GGA-PBEsol run on 4H-SiC, C-site Ni (Ni_C), 4H, C(k) site, neutral charge state (remark: from a small supercell, whose images affect the defect strongly) finished: distance from Ni to Si (the 2 nearest Si) = 2.06 Å, stretching force constant between Ni and Si (the 2 nearest Si) = 16.5 eV/Å², distance from Ni to Si (the 3rd to 4th nearest Si) = 2.12 Å, stretching force constant between Ni and Si (the 3rd to 4th nearest Si) = 11.4 eV/Å²